Calculated properties

| Compound | Space group | Method | Remark | Result |
|---|---|---|---|---|
| Pd₆Cu₅S | Immm | r2SCAN | - | ε″ (interband, 0.5 eV) 70; ε″ (interband, 0.75 eV) 59; ε″ (interband, 1 eV) 47; ε″ (interband, 1.25 eV) 37; ε″ (interband, 1.5 eV) 30; ε″ (interband, 2 eV) 19 |
| FeNiRhPd | Pmmm | r2SCAN | - | single-crystal elastic constant C11 266 GPa; single-crystal elastic constant C12 200 GPa; single-crystal elastic constant C13 174 GPa; single-crystal elastic constant C22 273 GPa; single-crystal elastic constant C23 134 GPa; single-crystal elastic constant C33 300 GPa |
| Fe₂Al₉Si₄O₂₄ | C2/m | r2SCAN+U | - | single-crystal elastic constant C46 -4.6 GPa |
| BaSr₄Ca | P4/mmm | r2SCAN | metallic, and in good metals electrons carry most of the heat | bulk/shear modulus ratio 1.92; longitudinal wave speed cL 2.76 km s⁻¹; S-wave velocity VS 1.53 km s⁻¹; mean sound velocity vm 1.71 km s⁻¹; Debye temperature θD 133 K; minimum lattice thermal conductivity 0.22 W/(m K) |